Computed values

crystal; space group; system; theory; result
HgZnSiS4; I-4; Ge substituting for Si, 1 in 8; GGA-PBE; "lattice constant a 5.769 Å; lattice constant c 9.872 Å; mean distance from the doped site to its 4 nearest neighbours 2.245 Å; change in volume per atom 0.372 %"
Zr2CN; P4/mmm; neutral Zr vacancy (next to 6 N), 48-atom cell; GGA-PBE; density of states within about 0.4 eV of the Fermi level 0.216 states/eV per atom